Simulation summary

* K₆Na₃GaSb₄ [P6₃/mmc]: r2SCAN+rVV10 formation energy -0.60 eV per atom
* NdFeSi2 [Cmcm]: r²SCAN formation energy -0.59 eV per atom
* CrMoF₆ [R-3]: r2SCAN+U formation energy -2.92 eV per atom
* Ag₄SbSe₅ [I4/m]: r²SCAN formation energy -0.14 eV per atom
* Y₄Mg₃ [P6/mmm]: r²SCAN formation energy 0.00 eV per atom
* LiAl2PN4 [I-42m]: r²SCAN formation energy -1.29 eV per atom
* Sr₇CaMn₂Fe₆O₂₄ [Amm2]: r2SCAN+U formation energy -2.30 eV per atom
* MgCu3 [Pm-3m]: r²SCAN formation energy -0.02 eV per atom
* Sc4PtAg3 [P4/mmm]: r²SCAN formation energy -0.54 eV per atom
* Nd₅O₄(TeO₃)₂Cl₃ [C2/m]: r²SCAN formation energy -2.84 eV per atom
* RbUI₂Br₈ [P-1]: r2SCAN+rVV10 formation energy -1.07 eV per atom
* HfTiGe₄ [Amm2]: r²SCAN formation energy -0.44 eV per atom